First-principles data

Crystal, Space group, Case, Theory, Nickel–nitrogen distance for the 3 closest nitrogen neighbors [Å], Force constant k of the Ni–N stretch (3 nearest N atoms) [eV/Å²], Nickel–aluminum distance for the 3 closest aluminum neighbors [Å], Force constant k of the Ni–Al stretch (3 nearest Al atoms) [eV/Å²], Ni–N distance (4th to 6th nearest N atoms) [Å], k_stretch(Ni–N) for the 4th–6th nearest N [eV/Å²]
wurtzite aluminum nitride, "P6_3mc, hexagonal", "Ni(i) center, q = +2, 2 unpaired spins", r²SCAN, 2.05, 5.7, 2.21, 10.2, 2.24, 0.7